formula; case; method; ¹¹⁵In nuclear quadrupole coupling constant [MHz]; net unpaired spin inside the atomic Voronoi polyhedron [electrons]
bixbyite In2O3; Mo–F defect pair (Mo_In–F_i), charge 0, spin 1, on the In site with 6 O at a mean 2.19 Å, about C1 symmetry, nucleus: In with 6 O at 2.11 to 2.21 Å, 3.41 Å from the atom with the most spin; r²SCAN on HSE06 geometries; 178; 0.007